Simulation summary

Crystal; Space group; Case; Method; Remark; Result
bixbyite In2O3; Ia-3, cubic; rhodium at the indium position (RhIn), indium site having 6 oxygen neighbours, mean distance 2.18 Å, excess of spin-up over spin-down worth 2 μB at charge +2 and 1 μB at charge +1; DFT-HSE06; "the carrier changes its orbital on the way; such barriers missed their lab check, and real ones can be far lower"; Marcus capture barrier (electron capture at charge +2) 0.63 eV
zincblende ZnSe; -; tin at the zinc position (SnZn), spin magnetic moments of 0 and 1 μB in charge states +2 and +1, respectively; DFT-r2SCAN; such barriers missed their lab check, and real ones can be far lower; "Marcus capture barrier (electron capture at charge +2) 0.20 eV; classical capture barrier from the configuration-coordinate curves (hole capture at charge +1) 0.07 eV; Marcus capture barrier (hole capture at charge +1) 0.05 eV"
ZB GaAs; -; copper at the gallium position (CuGa), spin magnetic moments of 2 and 1 μB in charge states 0 and -1, respectively; DFT-r2SCAN; "depends on the cell's size; such barriers missed their lab check, and real ones can be far lower"; Marcus capture barrier (hole capture at charge -1) 0.08 eV
3C-GaP; -; iridium at the gallium position (IrGa), spin-polarized, total moment 0 μB at charge state 0 and 1 μB at charge state -1, not the lowest-energy structure but a metastable one at charge state -1; DD-r2SCAN; "the spin is unsure; a lower electronic state was found; such barriers missed their lab check, and real ones can be far lower"; "Marcus capture barrier (electron capture at charge 0) 0.96 eV; Marcus capture barrier (hole capture at charge -1) 1.31 eV"
cubic Y2O3; Ia-3; Cu on Y's site, on the Y site with 6 O neighbours at a mean 2.28 Å, net spin 2 μB at charge 0 and 1 μB at charge -1, in a metastable form at charge -1; DD-r2SCAN; such barriers missed their lab check, and real ones can be far lower; Marcus capture barrier (electron capture at charge 0) 2.26 eV
wurtzite ZnO; P63mc; Cr on Zn's site, net spin 2 μB at charge +2 and 3 μB at charge +1; DD-r2SCAN; such barriers missed their lab check, and real ones can be far lower; "Marcus capture barrier (electron capture at charge +2) 0.02 eV; classical capture barrier from the configuration-coordinate curves (hole capture at charge +1) 0.03 eV; Marcus capture barrier (hole capture at charge +1) 0.02 eV"
beta-Si3N4; -; vacancy–oxygen defect pair (VN–ON), N sites with 3 Si ligands, mean bond length 1.73 Å, and 3 Si ligands, mean bond length 1.74 Å, net spin moment 0 μB when the charge is +2 and 1 μB when it is +1, metastable geometry at charge +2; DFT-r2SCAN; "one charge is never the lowest (negative U); the pair isn't bound at some charges; such barriers missed their lab check, and real ones can be far lower"; "Marcus capture barrier (electron capture at charge +2) 1.06 eV; classical capture barrier from the configuration-coordinate curves (hole capture at charge +1) 0.01 eV; Marcus capture barrier (hole capture at charge +1) 0.02 eV"
alpha-quartz GeO2; P3121; B on Ge's site, net spin 2 μB at charge +1 and 1 μB at charge 0, in a metastable form at charge 0; DD-r2SCAN; "the same atoms are lower as another defect; the carrier changes its orbital on the way; a real capture probably passes through an excited state; such barriers missed their lab check, and real ones can be far lower"; Marcus capture barrier (hole capture at charge 0) 0.00 eV
wurtzite AlN; P63mc, hexagonal; interstitial nitrogen (N_{i}), spin magnetic moments of 1 and 0 μB in charge states 0 and -1, respectively; DFT-r2SCAN; "other motions may carry the capture; such barriers missed their lab check, and real ones can be far lower"; Marcus capture barrier (electron capture at charge 0) 0.51 eV
4H-SiC; -; aluminum at the carbon position (AlC), at the k site of the C sublattice, magnetization 1 μB (charge state +2) and 2 μB (charge state +1), metastable geometry in charge state +1; HISS; "the same atoms are lower as another defect; the spin is unsure; other motions may carry the capture; such barriers missed their lab check, and real ones can be far lower"; Marcus capture barrier (hole capture at charge +1) 0.02 eV
ordered Hf0.5Zr0.5O2; Pc, monoclinic; hydrogen–yttrium defect pair (H_{i}–Y_{Zr}), spin-polarized, total moment 1 μB at charge state -1 and 0 μB at charge state -2, not the lowest-energy structure but a metastable one at charge state -1; DFT-HSE06; "one charge is never the lowest (negative U); such barriers missed their lab check, and real ones can be far lower"; Marcus capture barrier (electron capture at charge -1) 0.13 eV
alpha-quartz SiO2; P3221; Al on Si's site next to Ge on Si's site, net spin 1 μB at charge 0 and 0 μB at charge -1; DD-r2SCAN; such barriers missed their lab check, and real ones can be far lower; Marcus capture barrier (hole capture at charge -1) 0.36 eV
diamond-cubic Ge; -; fluorine–sulfur defect pair (F_{i}–S_{Ge}), spin magnetic moments of 1 and 0 μB in charge states 0 and -1, respectively; DD-r2SCAN; "one charge is never the lowest (negative U); it has rearranged away from the named sites; one vibration describes it poorly; from an extrapolated curve; such barriers missed their lab check, and real ones can be far lower"; "Marcus capture barrier (electron capture at charge 0) 0.05 eV; classical capture barrier from the configuration-coordinate curves (hole capture at charge -1) 0.04 eV; Marcus capture barrier (hole capture at charge -1) 0.03 eV"
InGaZnO4; P2/m, monoclinic; hydrogen–vacancy defect pair (H_{i}–V_{In}), ordered cation arrangement, at the In site with 6 O nearest neighbours, mean distance 2.19 Å, net magnetization 2 μB in charge state +2 and 1 μB in charge state +1; DFT-r2SCAN; "the same atoms are lower as another defect; one vibration describes it poorly; one charge would lose its carrier to a band; from an extrapolated curve; such barriers missed their lab check, and real ones can be far lower"; "Marcus capture barrier (electron capture at charge +2) 0.11 eV; classical capture barrier from the configuration-coordinate curves (hole capture at charge +1) 0.50 eV; Marcus capture barrier (hole capture at charge +1) 0.36 eV"
monoclinic HfO2; -; hydrogen–magnesium defect pair (H_{i}–Mg_{Hf}), spin magnetic moments of 0 and 1 μB in charge states +1 and 0, respectively; DFT-HSE06; "one charge is never the lowest (negative U); one vibration describes it poorly; the host also self-traps holes; from an extrapolated curve; such barriers missed their lab check, and real ones can be far lower"; Marcus capture barrier (hole capture at charge 0) 0.34 eV
B1 MgO; -; titanium at the magnesium position (TiMg), spin magnetic moments of 0 and 1 μB in charge states +2 and +1, respectively; DFT-r2SCAN; "the carrier changes its orbital on the way; such barriers missed their lab check, and real ones can be far lower"; "Marcus capture barrier (electron capture at charge +2) 0.73 eV; classical capture barrier from the configuration-coordinate curves (hole capture at charge +1) 0.45 eV; Marcus capture barrier (hole capture at charge +1) 0.39 eV"
α-GaN; -; vacancy–silicon defect pair (VGa–SiGa), spin magnetic moments of 2 and 1 μB in charge states 0 and -1, respectively; HISS; "the spin is unsure; such barriers missed their lab check, and real ones can be far lower"; "Marcus capture barrier (electron capture at charge 0) 0.68 eV; Marcus capture barrier (hole capture at charge -1) 0.50 eV"
α-Al2O3; R-3c, rhombohedral; molybdenum at the aluminum position (MoAl), spin magnetic moments of 2 and 1 μB in charge states -1 and -2, respectively; DFT-r2SCAN; "from an extrapolated curve; such barriers missed their lab check, and real ones can be far lower"; Marcus capture barrier (electron capture at charge -1) 0.24 eV
beta-Ga2O3; -; selenium at the oxygen position (SeO), 3-coordinate O site, mean O–Ga bond length 1.91 Å, spin-only moments 0 μB (charge +4) and 1 μB (charge +3), charge +4 in a higher-lying local minimum; DFT-r2SCAN; "it has rearranged away from the named sites; one charge is never the lowest (negative U); an unsure charge correction; the host also self-traps holes; from an extrapolated curve; such barriers missed their lab check, and real ones can be far lower"; Marcus capture barrier (hole capture at charge +3) 0.28 eV
monoclinic ZrO2; -; gallium at the zirconium position (GaZr), spin-polarized, total moment 2 μB at charge state +1 and 1 μB at charge state 0, not the lowest-energy structure but a metastable one at charge state 0; DD-r2SCAN; "the same atoms are lower as another defect; from an extrapolated curve; such barriers missed their lab check, and real ones can be far lower"; Marcus capture barrier (electron capture at charge +1) 2.22 eV
anatase TiO2; -; titanium vacancy (VTi), spin-polarized, total moment 1 μB at charge state -1 and 0 μB at charge state -2, not the lowest-energy structure but a metastable one at charge state -2; HISS; "one charge is never the lowest (negative U); the host also self-traps holes; such barriers missed their lab check, and real ones can be far lower"; Marcus capture barrier (hole capture at charge -2) 0.22 eV
C; Fd-3m; B on C's site next to interstitial H, net spin 0 μB at charge 0 and 1 μB at charge -1; DD-r2SCAN; "the pair isn't bound at some charges; other motions may carry the capture; one vibration describes it poorly; from an extrapolated curve; such barriers missed their lab check, and real ones can be far lower"; Marcus capture barrier (hole capture at charge -1) 0.42 eV
zinc-blende InP; F-43m; interstitial P, net spin 0 μB at charge +3 and 1 μB at charge +2; DD-r2SCAN; "one charge is never the lowest (negative U); one vibration describes it poorly; such barriers missed their lab check, and real ones can be far lower"; "Marcus capture barrier (electron capture at charge +3) 0.13 eV; classical capture barrier from the configuration-coordinate curves (hole capture at charge +2) 0.11 eV; Marcus capture barrier (hole capture at charge +2) 0.09 eV"
Si-I; -; tellurium–sulfur defect pair (TeSi–SSi), spin magnetic moments of 1 and 0 μB in charge states +1 and 0, respectively; HISS; "depends on the cell's size; such barriers missed their lab check, and real ones can be far lower"; Marcus capture barrier (electron capture at charge +1) 0.10 eV
cubic ZnS; -; germanium at the zinc position (GeZn), spin magnetic moments of 1 and 0 μB in charge states +1 and 0, respectively; DFT-r2SCAN; such barriers missed their lab check, and real ones can be far lower; "Marcus capture barrier (electron capture at charge +1) 0.39 eV; classical capture barrier from the configuration-coordinate curves (hole capture at charge 0) 0.30 eV; Marcus capture barrier (hole capture at charge 0) 0.18 eV"
cubic BAs; F-43m, cubic; antimony at the boron position (SbB), spin magnetic moments of 0 and 1 μB in charge states +2 and +1, respectively; DD-r2SCAN; such barriers missed their lab check, and real ones can be far lower; "Marcus capture barrier (electron capture at charge +2) 1.84 eV; classical capture barrier from the configuration-coordinate curves (hole capture at charge +1) 1.99 eV; Marcus capture barrier (hole capture at charge +1) 2.31 eV"
tetragonal rutile SnO2; -; zinc at the tin position (ZnSn), spin magnetic moments of 3 and 2 μB in charge states +1 and 0, respectively; HISS; "the same atoms are lower as another defect; such barriers missed their lab check, and real ones can be far lower"; "Marcus capture barrier (electron capture at charge +1) 0.40 eV; classical capture barrier from the configuration-coordinate curves (hole capture at charge 0) 0.00 eV; Marcus capture barrier (hole capture at charge 0) 0.00 eV"
zircon (ZrSiO4); -; aluminum at the silicon position (AlSi), spin magnetic moments of 1 and 0 μB in charge states 0 and -1, respectively; DD-r2SCAN; "the same atoms are lower as another defect; the carrier changes its orbital on the way; such barriers missed their lab check, and real ones can be far lower"; Marcus capture barrier (hole capture at charge -1) 0.00 eV
tetragonal SrTiO3; I4/mcm; Mg on Ti's site, net spin 1 μB at charge -1 and 0 μB at charge -2; DFT-HSE06; "one charge is never the lowest (negative U); depends on the cell's size; may include a distortion of the host itself; from an extrapolated curve; such barriers missed their lab check, and real ones can be far lower"; "Marcus capture barrier (electron capture at charge -1) 0.69 eV; classical capture barrier from the configuration-coordinate curves (hole capture at charge -2) 0.16 eV; Marcus capture barrier (hole capture at charge -2) 0.19 eV"
BN; F-43m, cubic; iron at the boron position (FeB), spin-polarized, total moment 4 μB at charge state +1 and 5 μB at charge state 0, not the lowest-energy structure but a metastable one at charge state +1; DD-r2SCAN; "a lower electronic state was found; such barriers missed their lab check, and real ones can be far lower"; Marcus capture barrier (hole capture at charge 0) 0.04 eV